Computed values

We ran r2SCAN with HSE06's shift on a-Y₀.₅₄Hf₀.₃₄Ti₀.₁₂O₁.₇₃ (remark: a learned potential made the glass) and found that its calculated Tauc bandgap E_g is 4.51 eV and its n at 633 nm is 2.053.
When amorphous iron-cobalt-tantalum-boron (64 at.% Fe, 18 at.% Co, 8 at.% Ta and 10 at.% B) is calculated with r²SCAN (remark: a learned potential made the glass), the density is 8.861 g/cm^3, the mean coordination number is 12.5, the bond length averaged over all bonds is 2.552 Å and the formation energy per atom is 0.0682 eV/atom.
We ran r2SCAN+rVV10 on amorphous IGTO (In:Sn:Ga = 75:13:12) (remark: a learned potential made the glass) and found that its density is 6.679 g/cm^3, its Young's modulus is 110 GPa, its average cation coordination number is 5.59, its bond length averaged over all bonds is 2.128 Å and its formation energy per atom is -1.80 eV/atom.
When amorphous Ti-doped Nb2O5 (23 cation % Ti) is calculated with r2SCAN with HSE06's shift (remark: a learned potential made the glass), the calculated Tauc bandgap E_g is 4.13 eV and the n at 633 nm is 2.201.
When amorphous Si66Al17Ba17 oxynitride with 32% N is calculated with r2SCAN with HSE06's shift (remark: a learned potential made the glass), the calculated Tauc bandgap E_g is 5.12 eV and the n at 633 nm is 1.746.
When amorphous Hf22Si13.5O51.6N12.9 is calculated with r2SCAN with HSE06's shift (remark: a learned potential made the glass), the calculated Tauc bandgap E_g is 4.38 eV and the n at 633 nm is 2.022.
When amorphous Zr48Ta29Al18Si5 oxide is calculated with r2SCAN with HSE06's shift (remark: a learned potential made the glass), the calculated Tauc bandgap E_g is 5.01 eV and the n at 633 nm is 2.032.
We ran r2SCAN with HSE06's shift on amorphous B30.2Na16.3O53.5 (remark: a learned potential made the glass) and found that its calculated Tauc bandgap E_g is 6.59 eV and its n at 633 nm is 1.504.
When amorphous Al16.6B11.6Si10.4O58.4N3.1 is calculated with r²SCAN (remark: a learned potential made the glass), the total dielectric constant (electronic + ionic) is 5.60.
When amorphous Si38.3Mg3.8O13.3N44.6 is calculated with r²SCAN (remark: a learned potential made the glass), the total dielectric constant (electronic + ionic) is 8.05.
We ran a learned potential on amorphous As25Ge14Se48.2Te12.8 and found that its density is 4.343 g/cm^3, its number density is 31.40 atoms/nm³ and its mean coordination number is 2.55.
We ran r²SCAN on amorphous ITZO (In:Sn:Zn = 50:29:21) (remark: a learned potential made the glass) and found that its total dielectric constant (electronic + ionic) is 15.4.
When amorphous arsenic-tellurium-selenium (5 at.% As, 88 at.% Te and 7 at.% Se) is calculated with r2SCAN+rVV10 (remark: a learned potential made the glass), the density is 5.704 g/cm^3, the Young's modulus is 19.3 GPa, the mean coordination number is 2.31, the bond length averaged over all bonds is 2.810 Å and the formation energy per atom is 0.121 eV/atom.
When amorphous Ti62Mg38 oxide is calculated with r2SCAN with HSE06's shift (remark: a learned potential made the glass), the calculated Tauc bandgap E_g is 4.22 eV and the n at 633 nm is 2.170.
When amorphous germanium-arsenic-selenium (11.5 at.% Ge, 47 at.% As and 41.5 at.% Se) is calculated with HSE06 (remark: a learned potential made the glass), the calculated electronic band gap ignoring tail states is 2.08 eV.
When amorphous Zn53Sn47 oxide is calculated with r²SCAN (remark: a learned potential made the glass), the total dielectric constant (electronic + ionic) is 14.1.
We ran r2SCAN with HSE06's shift on amorphous indium-arsenic-antimony-selenium (14 at.% In, 25 at.% As, 10 at.% Sb and 51 at.% Se) (remark: a learned potential made the glass; this method failed a lab check: Tauc gap, between like materials) and found that its calculated Tauc bandgap E_g is 1.29 eV.
We ran r²SCAN on amorphous Hf17.9Y9Al6.1Si2.9O64.2 (remark: a learned potential made the glass) and found that its total dielectric constant (electronic + ionic) is 15.8.
We ran r²SCAN on amorphous iron-boron-phosphorus (61 at.% Fe, 21 at.% B and 18 at.% P) (remark: a learned potential made the glass) and found that its density is 6.692 g/cm^3, its mean coordination number is 11.3, its bond length averaged over all bonds is 2.417 Å and its formation energy per atom is -0.0847 eV/atom.
When amorphous Si19.7La9.5Ba8.7O62.2 is calculated with r²SCAN (remark: a learned potential made the glass), the total dielectric constant (electronic + ionic) is 11.3.
We ran r²SCAN on amorphous Hf20.6Al9.3Sc7.3Zr3.2O34N25.6 (remark: a learned potential made the glass) and found that its total dielectric constant (electronic + ionic) is 21.8.
We ran r²SCAN on amorphous HZO (Zr:Hf = 94:6) (remark: a learned potential made the glass) and found that its total dielectric constant (electronic + ionic) is 23.9.
When amorphous Ti40Hf30Ta30 oxide is calculated with r2SCAN+rVV10 (remark: a learned potential made the glass), the density is 6.755 g/cm^3, the Young's modulus is 103 GPa, the average cation coordination number is 5.81, the bond length averaged over all bonds is 1.997 Å and the formation energy per atom is -3.32 eV/atom.
We ran r2SCAN+rVV10 on amorphous Si16.2Hf11.1Y7.3O65.5 (remark: a learned potential made the glass) and found that its density is 5.186 g/cm^3, its Young's modulus is 92.0 GPa, its average cation coordination number is 5.22, its bond length averaged over all bonds is 1.993 Å and its formation energy per atom is -3.38 eV/atom.
We ran r²SCAN on amorphous Si81Mg19 oxynitride with 19% N (remark: a learned potential made the glass) and found that its total dielectric constant (electronic + ionic) is 5.77.
We ran r2SCAN with HSE06's shift on amorphous Hf67Ta25Al8 oxide (remark: a learned potential made the glass) and found that its calculated Tauc bandgap E_g is 5.01 eV and its n at 633 nm is 2.095.
We ran r2SCAN with HSE06's shift on amorphous germanium-arsenic-antimony-tellurium (18 at.% Ge, 27 at.% As, 5 at.% Sb and 50 at.% Te) (remark: a learned potential made the glass) and found that its n at 1550 nm is 4.380.
We ran r2SCAN with HSE06's shift on amorphous Hf47Si31Zr22 oxynitride with 33% N (remark: a learned potential made the glass) and found that its calculated Tauc bandgap E_g is 3.73 eV and its n at 633 nm is 2.177.
We ran r2SCAN with HSE06's shift on amorphous germanium-silicon-arsenic-tellurium (16 at.% Ge, 9 at.% Si, 9 at.% As and 66 at.% Te) (remark: a learned potential made the glass) and found that its n at 1550 nm is 3.958.
When amorphous germanium-silicon-sulfur (24 at.% Ge, 13 at.% Si and 63 at.% S) is calculated with r2SCAN+D3 (remark: a learned potential made the glass), the formation energy per atom is -0.410 eV/atom.
We ran r2SCAN+rVV10 on amorphous Si18.7B14.9Al7.9O32.2N26.3 (remark: a learned potential made the glass) and found that its density is 2.596 g/cm^3, its Young's modulus is 130 GPa, its average cation coordination number is 3.68, its bond length averaged over all bonds is 1.636 Å and its formation energy per atom is -1.95 eV/atom.
We ran r2SCAN+rVV10 on amorphous germanium-silicon-selenium-sulfur (30 at.% Ge, 16 at.% Si, 41 at.% Se and 13 at.% S) (remark: a learned potential made the glass) and found that its density is 3.905 g/cm^3, its Young's modulus is 25.6 GPa, its mean coordination number is 2.91, its bond length averaged over all bonds is 2.402 Å and its formation energy per atom is -0.252 eV/atom.